Compound, Space group, System, Theory, Remark, Energy relative to the Pm order with 67% unlike pairs [meV/atom]
ordered Sn₀.₅Ge₀.₅Se₀.₂₅S₀.₅Te₀.₂₅, Pm, Pm order with 44% unlike pairs, WC, doubtful: it includes the strain energy of another functional's geometry, -2.378